Crystal  Symmetry  System  Functional  Remark  Result
GaAs  F-43m  P on As's site at the perfect screw dislocation, Burgers vector 1/2⟨110⟩, line along ⟨110⟩, core structure: glide set, reconstructed with a double period, one defect per 16.0 Å of line  HSE06 on r2SCAN geometries  the same calculation in r2SCAN missed its lab check in Si  binding energy to the dislocation in charge state 0 (positive = attractive) 0.05 eV
SiC  F-43m  S on C's site at the Si core of the 30° Shockley partial, Burgers vector 1/6⟨112⟩, line along ⟨110⟩, glide plane (111), core structure: glide set, with its core atoms paired along the line, one defect per 12.3 Å of line  HSE06 on r2SCAN geometries  the same calculation in r2SCAN missed its lab check in Si  binding energy to the dislocation in charge state +2 (positive = attractive) 0.79 eV
Ta  Im-3m  Ir on Ta's site at the 1/2⟨111⟩ screw dislocation, Burgers vector b = 1/2⟨111⟩, ξ = ⟨111⟩, linear defect density of 1 per 8.5 Å  r2SCAN on PBEsol geometries  this method missed its lab check; only the best place tried, as it's hardly bound or is repelled  defect–dislocation interaction energy, with attraction counted as positive -0.07 eV
Si  Fd-3m  interstitial Ar at the Frank partial of interstitial type, Burgers vector 1/3⟨111⟩, line along ⟨110⟩, fault plane (111), core structure: 5/7 ring, with every atom fourfold, one defect per 15.4 Å of line  r²SCAN  this method missed its lab check  binding energy to the dislocation in charge state 0 (positive = attractive) 3.21 eV; binding energy to the dislocation in charge state -1 (positive = attractive) 3.50 eV